Ti6Al2C (space group Fm-3m, no. 225); DFT (PBEsol); lattice constant a 8.162 Å; density 4.314 g/cm³; mean distance to the nearest neighbour 2.263 Å; shortest distance between two atoms 2.084 Å
Pt4CuSn (space group C2/m, no. 12); MACE-MPA-0 (machine-learned potential) (remark: without LO-TO splitting); top optical phonon 191 cm-1
HfZr4CN4 (space group Imm2, no. 44), (010) face, 9.1 Å thick layer; optPBE-vdW; density of states within about 0.2 eV of the Fermi level 0.352 states/eV per atom
chalcopyrite AgGaSe2 (space group I-42d), Cl substituting for Se, 1 in 16; DFT (r2SCAN); lattice constant a 6.021 Å; lattice constant c 11.15 Å; mean distance from the doped site to its 4 nearest neighbours 2.743 Å; change in volume per atom 1.526 %
ScNbO4 (space group C2/c, no. 15), (010) face, 10.5 Å thick layer; hybrid DFT (HSE06) (remark: doubtful: the cells may differ in a second way, such as a distortion that only some of them made, so their differences needn't come from the stated change); ionization energy 7.58 eV
Fe5Pt3Pd2 (space group P4/mmm, no. 123), (101) face, 10.6 Å thick layer; hybrid DFT (HSE06); density of states within about 0.2 eV of the Fermi level 0.341 states/eV per atom; spin polarisation near the Fermi level -28.22 %; largest spin moment on one atom 3.641 μB
Sr3CaF8 (space group I4/mmm), neutral F interstitial, 48-atom cell; DFT (r2SCAN); net spin moment of the cell 1 μB; largest spin moment on one atom 0.555 μB
In2GaP3 (space group Pmm2, no. 25), neutral V_In defect (site 1 of 3), calculated in a cell of 24 atoms; hybrid DFT (HSE06) (remark: doubtful: the moment doesn't fit the electron count, so bands are partly filled on this k-mesh); theoretical widest gap near the Fermi level 0.708 eV; theoretical gap between filled and empty levels 0.000 eV; net spin moment of the cell 1.5 μB; largest spin moment on one atom 0.232 μB
TiHf2NbC4 (space group R3m, no. 160), (11-20) face, 6.4 Å thick layer; DFT (r2SCAN); mean distance to the nearest neighbour 2.084 Å; distance between the film's outermost nuclei 4.735 Å; shortest distance between two atoms 2.016 Å
Ga5Al3As7Sb (space group Pm, no. 6), Be_Al defect (site 1 of 3), 1-in-6 replacement; r2SCAN+SOC; theoretical widest gap near the Fermi level 0.825 eV; theoretical gap between filled and empty levels 0.000 eV
CaLi4AsP (space group P2/m, no. 10); PET-OMat-S (machine-learned potential); volume 17.3 Å³/atom
PdSnF6 (space group P-31c, no. 163), Bi_Pd defect, dopant: Bi, 25%; PBEsol+DMFT; largest lasting moment of a d shell in the paramagnet 1.895 μB; largest instantaneous moment of a d shell 1.922 μB
W (space group Pm-3n, no. 223); HSE12s (remark: doubtful: the average over energy may be far from the value at the Fermi level itself, and can even change the other way); density of states within about 0.4 eV of the Fermi level 0.274 states/eV per atom
Be2SiCN4 (space group I-4, no. 82); PET-OMAD-S+D3(BJ) (machine-learned potential); volume 7.1 Å³/atom
La3YBi3Sb (space group Amm2, no. 38); PET-OMat-S (machine-learned potential); shear modulus (Hill average) 23.78 GPa; Young's modulus (Hill average) 61.35 GPa; highest zone-centre vibration of the computed cell 140.1 cm⁻¹; energy of mixing from La3YSb4 and La3YBi4 in the Cmmm structure 2.224 meV/atom; Poisson's ratio (Hill average) 0.290; longitudinal speed of sound in a polycrystal 3.298 km/s
HgP2 (space group P4_32_12, no. 96); HSEsol; theoretical band gap 1.87 eV